DFT results

At the PBE0-D3(BJ) on r2SCAN+rVV10 geometries level, one Ne atom in a-SiO2 (lowest-energy solute site in one amorphous cell, centred 2.87 Å from the nearest atom of the solute-free host, minimum solute–host separation r(Ne–O) = 2.88 Å) (remark: not checked against measurements; a learned potential made the glass) shows a solution energy (from the free gas, negative if bound) of -0.07 eV.
At the LAK on r2SCAN geometries level, an O atom (bonded to 1 Ga and 2 Zn at 1.82 to 1.96 Å) in amorphous InGaZnO4 (cooled at 3 K/ps) (defect-free, quenched sample 1) (remark: such values missed their lab check; a learned potential made the glass) shows a quadrupole coupling C_Q of ¹⁷O of -4.10 MHz.